Computed values

compound & method & remark & reaction threshold energy from thermochemistry at 0 K [eV] \\
\hline
gas-phase dissociative electron attachment e⁻ + AlMe(NHtBu) → Al(NHtBu) + CH3⁻ & B2GP-PLYP-D3(BJ)//ωB97X-D3(BJ) & not checked against measurements & 1.70 \\
the gas-phase dissociative ionization e⁻ + WO2H → WO2 + H⁺ + 2 e⁻ & r2SCAN-D4//ωB97X-D3(BJ) & not checked against measurements & 16.94 \\